{"compound": "SnGe₂SeTe₂", "space_group": "P3m1", "method": "PW91", "remark": "doubtful: it includes the strain energy of another functional's geometry", "ΔHf [eV atom⁻¹]": -0.20}